DFT results

Compound	System	Theory	Remark	Result
ZrO2:Y,Ta (6.25 and 6.25 cat%, respectively) in the monoclinic P21/c phase	polar-phase (001) in-plane lattice, ε_∥ = -2%, this phase in its lowest-energy epitaxial orientation, single quasirandom Zr28Y2Ta2O64 supercell	r2SCAN+rVV10	-	monoclinic angle β 97.8 °; volume per cation site 34.10 Å^3; half the trace of the in-plane stress tensor (tensile positive) -9.5 GPa
P21/c monoclinic phase of ZrO2 with Ti dopants occupying 12.5% of cation sites	polar-phase (001) in-plane lattice, ε_∥ = +2%, this phase in its lowest-energy epitaxial orientation, single quasirandom Zr28Ti4O64 supercell	r2SCAN+rVV10	-	monoclinic angle β 99.5 °; volume per cation site 34.59 Å^3; half the trace of the in-plane stress tensor (tensile positive) 0.3 GPa
P21/c monoclinic phase of Hf0.5Zr0.5O2 with Sn dopants occupying 12.5% of cation sites	fully relaxed, single Hf14Zr14Sn4O64 SQS	r2SCAN+rVV10	-	monoclinic angle β 98.8 °; volume per cation site 34.67 Å^3
Ni-substituted m-phase HfO2 (P21/c) with a Ni cation fraction of 3.12% and a compensating O-vacancy fraction of 1.56%	fully relaxed, single Hf31NiO63 SQS	r2SCAN+rVV10	-	monoclinic angle β 99.3 °; volume per cation site 34.21 Å^3; net cell spin moment with initial moments aligned parallel 2 μ_B
Zn-substituted m-phase HfO2 (P21/c) with a Zn cation fraction of 9.38% and a compensating O-vacancy fraction of 4.69%	fully relaxed, single Hf29Zn3O61 SQS	r2SCAN+rVV10	-	monoclinic angle β 99.2 °; volume per cation site 34.08 Å^3
m-Hf0.5Zr0.5O2 (P21/c)	polar-phase (101) in-plane lattice, ε_∥ = +3%, this phase in its lowest-energy epitaxial orientation, single quasirandom Hf16Zr16O64 supercell	r2SCAN+rVV10	-	monoclinic angle β 95.6 °; volume per cation site 33.22 Å^3; half the trace of the in-plane stress tensor (tensile positive) -7.6 GPa
Ca-substituted m-phase Hf0.5Zr0.5O2 (P21/c) with a Ca cation fraction of 6.25% and a compensating O-vacancy fraction of 3.12%	polar-phase (001) in-plane lattice, ε_∥ = 0%, this phase in its lowest-energy epitaxial orientation, single quasirandom Hf15Zr15Ca2O62 supercell	r2SCAN+rVV10	-	monoclinic angle β 98.6 °; volume per cation site 34.68 Å^3; half the trace of the in-plane stress tensor (tensile positive) -1.2 GPa
monoclinic (P21/c) Hf0.5Zr0.5O2 with Zn on 9.38% of the cation sites and compensating vacancies on 4.69% of the O sites	stress-free, one quasi-random Zr15Hf14Zn3O61 cell	r2SCAN+rVV10	-	monoclinic angle β 99.3 °; volume per cation site 34.60 Å^3
HfO2:Sc,Nb (12.5 and 12.5 cat%, respectively) in the monoclinic P21/c phase	fully relaxed, single Hf24Sc4Nb4O64 SQS	r2SCAN+rVV10	-	monoclinic angle β 99.3 °; volume per cation site 33.83 Å^3
P21/c monoclinic phase of ZrO2 with Te dopants occupying 6.25% of cation sites	fully relaxed, single Zr30Te2O64 SQS	r2SCAN+rVV10	-	monoclinic angle β 99.1 °; volume per cation site 35.49 Å^3
monoclinic (P21/c) ZrO2	clamped to the polar phase's (011) plane at -1% biaxial strain, in its own lowest orientation	r2SCAN+rVV10	-	monoclinic angle β 95.4 °; volume per cation site 36.07 Å^3; half the trace of the in-plane stress tensor (tensile positive) 7.1 GPa
Ga-substituted m-phase Hf0.5Zr0.5O2 (P21/c) with a Ga cation fraction of 12.5% and a compensating O-vacancy fraction of 3.12%	fully relaxed, single Hf14Zr14Ga4O62 SQS	r2SCAN+rVV10	-	monoclinic angle β 99.1 °; volume per cation site 34.26 Å^3
gadolinium and cerium co-doped monoclinic HfO2 (P21/c) on 6.25% and 3.12% of cation sites respectively, with 1.56% of O sites vacant for charge compensation	fully relaxed, single Hf29Gd2CeO63 SQS	r2SCAN+rVV10	-	monoclinic angle β 98.7 °; volume per cation site 34.83 Å^3
P21/c monoclinic phase of ZrO2 with Ge dopants occupying 6.25% of cation sites	fully relaxed, single Zr30Ge2O64 SQS	r2SCAN+rVV10	-	monoclinic angle β 98.7 °; volume per cation site 34.91 Å^3
P21/c monoclinic phase of ZrO2 with Ti dopants occupying 6.25% of cation sites	polar-phase (001) in-plane lattice, ε_∥ = +2%, this phase in its lowest-energy epitaxial orientation, single quasirandom Zr30Ti2O64 supercell	r2SCAN+rVV10	-	monoclinic angle β 99.5 °; volume per cation site 34.94 Å^3; half the trace of the in-plane stress tensor (tensile positive) 0.1 GPa
monoclinic (P21/c) HfO2 with Co on 3.12% of the cation sites and compensating vacancies on 1.56% of the O sites	stress-free, one quasi-random Hf31CoO63 cell	r2SCAN+rVV10	-	monoclinic angle β 99.4 °; volume per cation site 34.21 Å^3; net cell spin moment with initial moments aligned parallel 3 μ_B
Ba-substituted m-phase HfO2 (P21/c) with a Ba cation fraction of 6.25% and a compensating O-vacancy fraction of 3.12%	fully relaxed, single Hf30Ba2O62 SQS	r2SCAN+rVV10	-	monoclinic angle β 97.6 °; volume per cation site 35.11 Å^3
aluminum and gadolinium co-doped monoclinic ZrO2 (P21/c) on 6.25% and 6.25% of cation sites respectively, with 3.12% of O sites vacant for charge compensation	fully relaxed, single Zr28Al2Gd2O62 SQS	r2SCAN+rVV10	-	monoclinic angle β 98.8 °; volume per cation site 35.04 Å^3
monoclinic (P21/c) ZrO2 with Si on 6.25% of the cation sites, with the dopants filling adjacent cation planes in turn, normal to the polar phase's b axis	stress-free, Zr30Si2O64 cell	r2SCAN+rVV10	the monoclinic phase is strongly distorted	monoclinic angle β 99.0 °; volume per cation site 34.78 Å^3
ZrO2 in the monoclinic P21/c phase, Ga substituting on 3.12% of cation sites and F on 1.56% of anion sites	fully relaxed, single Zr31GaO63F SQS	r2SCAN+rVV10	-	monoclinic angle β 99.1 °; volume per cation site 35.04 Å^3
P21/c monoclinic phase of Hf0.5Zr0.5O2 with Ti dopants occupying 6.25% of cation sites	polar-phase (001) in-plane lattice, ε_∥ = +3%, this phase in its lowest-energy epitaxial orientation, single quasirandom Hf15Zr15Ti2O64 supercell	r2SCAN+rVV10	-	monoclinic angle β 99.5 °; volume per cation site 34.94 Å^3; half the trace of the in-plane stress tensor (tensile positive) 3.9 GPa
P21/c monoclinic phase of HfO2 with Ti dopants occupying 12.5% of cation sites	fully relaxed, single Hf28Ti4O64 SQS	r2SCAN+rVV10	-	monoclinic angle β 99.3 °; volume per cation site 33.62 Å^3
HfO2:In,Nb (3.12 and 3.12 cat%, respectively) in the monoclinic P21/c phase	fully relaxed, single Hf30InNbO64 SQS	r2SCAN+rVV10	-	monoclinic angle β 99.2 °; volume per cation site 34.23 Å^3
Ca-substituted m-phase HfO2 (P21/c) with a Ca cation fraction of 6.25% and a compensating O-vacancy fraction of 3.12%	polar-phase (001) in-plane lattice, ε_∥ = +2%, this phase in its lowest-energy epitaxial orientation, single quasirandom Hf30Ca2O62 supercell	r2SCAN+rVV10	-	monoclinic angle β 99.3 °; volume per cation site 34.70 Å^3; half the trace of the in-plane stress tensor (tensile positive) -0.2 GPa
Hf0.5Zr0.5O2:Y,Ta (6.25 and 6.25 cat%, respectively) in the monoclinic P21/c phase	polar-phase (001) in-plane lattice, ε_∥ = 0%, this phase in its lowest-energy epitaxial orientation, single quasirandom Hf14Zr14Y2Ta2O64 supercell	r2SCAN+rVV10	-	monoclinic angle β 98.6 °; volume per cation site 34.54 Å^3; half the trace of the in-plane stress tensor (tensile positive) -0.8 GPa
monoclinic (P21/c) ZrO2 with Sr on 3.12% of the cation sites and W on 3.12% of the cation sites	stress-free, one quasi-random Zr30SrWO64 cell	r2SCAN+rVV10	-	monoclinic angle β 98.9 °; volume per cation site 35.13 Å^3
monoclinic (P21/c) ZrO2 with Ce on 6.25% of the cation sites	clamped to the polar phase's (001) plane at 0% biaxial strain, in its own lowest orientation, one quasi-random Zr30Ce2O64 cell	r2SCAN+rVV10	-	monoclinic angle β 98.4 °; volume per cation site 35.25 Å^3; half the trace of the in-plane stress tensor (tensile positive) -0.9 GPa
yttrium and cerium co-doped monoclinic HfO2 (P21/c) on 6.25% and 3.12% of cation sites respectively, with 1.56% of O sites vacant for charge compensation	fully relaxed, single Hf29Y2CeO63 SQS	r2SCAN+rVV10	-	monoclinic angle β 98.8 °; volume per cation site 34.76 Å^3
P21/c monoclinic phase of Hf0.5Zr0.5O2 with Ce dopants occupying 6.25% of cation sites	polar-phase (001) in-plane lattice, ε_∥ = -1%, this phase in its lowest-energy epitaxial orientation, single quasirandom Hf15Zr15Ce2O64 supercell	r2SCAN+rVV10	-	monoclinic angle β 98.1 °; volume per cation site 34.50 Å^3; half the trace of the in-plane stress tensor (tensile positive) -5.2 GPa
monoclinic (P21/c) HfO2 with La on 6.25% of the cation sites and compensating vacancies on 1.56% of the O sites, with the dopants filling adjacent cation planes in turn, normal to the polar phase's c axis	stress-free, Hf30La2O63 cell	r2SCAN+rVV10	-	monoclinic angle β 99.4 °; volume per cation site 34.87 Å^3
Ba-substituted m-phase ZrO2 (P21/c) with a Ba cation fraction of 9.38% and a compensating O-vacancy fraction of 4.69%	fully relaxed, single Zr29Ba3O61 SQS	r2SCAN+rVV10	-	monoclinic angle β 97.8 °; volume per cation site 36.12 Å^3
lanthanum and gallium co-doped monoclinic Hf0.5Zr0.5O2 (P21/c) on 6.25% and 6.25% of cation sites respectively, with 3.12% of O sites vacant for charge compensation	fully relaxed, single Hf14Zr14La2Ga2O62 SQS	r2SCAN+rVV10	-	monoclinic angle β 97.8 °; volume per cation site 34.88 Å^3